With SevenNet-l3i5 (machine-learned potential), we obtain for Sn₆Ge₅Si (P3m1) (-0.8% biaxial strain in the (0001) plane) a cell volume per atom of 29.2 Å³/atom.

With DFT (LDA), we obtain for Sc₂H₂ClBr₃ (P3m1) a cell volume per atom of 17.1 Å³/atom.

Calculations on VRuCo2 (P4/mmm) with AM05 yield a cell volume per atom of 11.3 Å³/atom.

Calculations on Zn3AsCl3 (Pm) with DFT-r2SCAN yield a cell volume per atom of 25.4 Å³/atom.

Calculations on Nb₃SnS₆ (P6₃22) with MACE-MPA-0 (machine-learned potential) yield a cell volume per atom of 21.7 Å³/atom.

With r2SCAN+rVV10, we obtain for Cu₃TeO₃F₃ (R3) a cell volume per atom of 12.1 Å³/atom.

With rVV10, we obtain for Hf₂SnV₂Se₁₀ (P3̄m1) a cell volume per atom of 24.3 Å³/atom.

With DFT-PBEsol, we obtain for U2NBiSe2 (P-4m2) a cell volume per atom of 20.7 Å³/atom.